{"compound": "Si2GeP4", "space_group": "P2_1/m", "method": "PET-OMAD-S (machine-learned potential)", "remark": "doubtful: the cell and its end members may not have kept one structure", "energy of mixing ΔE_mix (reference states: Si3P4 and Ge3P4, both in space group P63/m) [meV per atom]": 4.920}